Simulation summary

According to LC-ωPBE-D3(BJ)/SMD//B3LYP-D4, aqueous-phase acidic hydrolysis of the silicon–nitrogen bond by H3O⁺ in silicon nitride modeled as the Si(NH2)(OH)2-NHSiH3 cluster (associative pathway, 3 additional explicit waters, etchant concentration 1 mol/L) (remark: this method missed its lab check; the change with temperature is unreliable; ωB97M-V's Si-N barriers are far below those from measured etch rates) has a log10(k_Eyring/s⁻¹) per bond at 80 °C with 1 mol/L etchant of 9.8 and a log10(k_Eyring/s⁻¹) per bond at 160 °C with 1 mol/L etchant of 8.6.
According to LAK on r²SCAN geometries, an O atom (neighbours Zn at 1.93 Å (which has 3 O), Zn at 1.94 Å (4 O), Zn at 2.04 Å (4 O), Zn at 2.10 Å (4 O); 2.91 Å from the defect) at an O vacancy (charge +1; the missing O was bonded to 4 Zn; nearest metals Zn at 1.5 Å, Zn at 2.0 Å, Zn at 2.0 Å, Zn at 2.9 Å and Zn at 3.5 Å) in amorphous Ga-Zn oxide (Ga:Zn = 1:5) (remark: not checked against measurements; a learned potential made the glass; this form is never the stable one in HSE06) has a contact hyperfine parameter for O-17 of -35.0 MHz, a ¹⁷O hyperfine principal value (smallest in magnitude) of -25.3 MHz, a ¹⁷O hyperfine principal value (intermediate in magnitude) of -25.5 MHz and a principal ¹⁷O HFCC (largest in magnitude) of -54.3 MHz.
According to transition-state theory on rev-vdW-DF2//r²SCAN+rVV10, the reaction Ru(chd)(CO)3 → Ru(chd)(CO)2* + CO (Ru(chd)(CO)3 = tricarbonyl(1,3-cyclohexadiene)ruthenium) at a full inhibitor layer of trimethoxy(propyl)silane (bound by Si(nPr)(OMe)3 + H* → SiC5H13O2* + CH4O; 2.8 per nm²), less one molecule per cell, on a-SiO2 with an OH site density of 4.1 sites/nm² (lateral cell area 1.45 nm², under 10 Pa of gas) (remark: not checked against measurements; an unconfirmed saddle; one patch of a glass that a learned potential made; the separated products may be too high; the slab has a lower form; with estimated vibrations) has a log10 of the net rate per site in s⁻¹ at 150 °C, ignoring competing reactions of -14.4, a log10 of the net rate per site in s⁻¹ at 250 °C, ignoring competing reactions of -12.0 and a log10 of the net rate per site in s⁻¹ at 350 °C, ignoring competing reactions of -10.3.
According to HSE06, H interstitial near the amorphous HfO2/amorphous In3GaZn2O8 interface (within amorphous HfO2, 0.2 Å off interface 1, attached to 1 O in charge state q = +1, to 1 In and 1 Zn in charge state q = -1) (remark: one site in one model; shallow levels aren't counted) has a thermodynamically stable charge state for all Fermi levels in the gap of amorphous In3GaZn2O8 of 1 e.
At the ωB97M-V without VV10//ωB97X-D3(BJ) level, gaseous BCl2(NSi2H6) (name: dichloro(disilylamino)borane) shows a dipole moment μ of 1.50 D.
According to B2GP-PLYP-D3(BJ)//ωB97X-D3(BJ), the gas-phase dissociative electron attachment e⁻ + BH(OH) → BH + OH⁻ (remark: not checked against measurements) has a thermochemical threshold Eth(0 K) of 3.93 eV.
At the optB88-vdW//rev-vdW-DF2 level, the reaction CH3C(CH2)CC(CH2)CH3* → CH3C(CH)CC(CH2)CH3* + H* on Ru(10-11) (remark: not checked against measurements) shows a reaction energy E_rxn, non-interacting separate adsorbates of -0.36 eV.
At the ωB97M-V//ωB97X-D3(BJ) level, gaseous MoCpMe (name: (cyclopentadienyl)(methyl)molybdenum) shows a spin degeneracy of the electronic ground state of 3.
At the r²SCAN+rVV10 level, the reaction 1/2 H2(g) → H(surface) on Ni(100) slab, initially bare, with H surface coverage of 12.5 atoms per square nanometre (surface unit cell of 0.96 nm²) (remark: this method missed its lab check) shows a mean reaction energy between zero coverage and this coverage of -0.61 eV and a mean reaction energy between 8.3 nm⁻² and this coverage of -0.61 eV.
At the PBE0-D3(BJ)//ωB97X-D3(BJ) level, the gas-phase dissociative ionization e⁻ + AlMe(AsH3) → Al(AsH3)⁺ + CH3 + 2 e⁻ (remark: not checked against measurements) shows a thermochemical threshold Eth(0 K) of 8.28 eV.
At the ωB97M-V//ωB97X-D3(BJ) level, the gas-phase dissociative ionization e⁻ + Fe(CO)3(SMe2) → Fe(CO)2(SMe2)⁺ + CO + 2 e⁻ (remark: not checked against measurements; far from the other functionals; a ground state's spin is unsure) shows a thermochemical threshold Eth(0 K) of 7.04 eV.
According to transition-state theory with Eckart tunneling on CCSD(T)//ωB97X-D3(BJ), the gas-phase reaction Al(CH3)3 + Si(OH)(NH2)3 → Al(OSi(NH2)3)(CH3)2 + CH4 (second reactant: a molecular model of a silanol on nitride; surface modeled: silicon nitride) (remark: not checked against measurements; overstated, as the saddle lies below the reactants) has a log₁₀ of the second-order rate constant (cm³ molecule⁻¹ s⁻¹) in the infinite-pressure limit at 100 °C of -11.9, a log₁₀ of the second-order rate constant (cm³ molecule⁻¹ s⁻¹) in the infinite-pressure limit at 200 °C of -12.6, a log₁₀ of the second-order rate constant (cm³ molecule⁻¹ s⁻¹) in the infinite-pressure limit at 300 °C of -13.1 and a log₁₀ of the second-order rate constant (cm³ molecule⁻¹ s⁻¹) in the infinite-pressure limit at 400 °C of -13.4.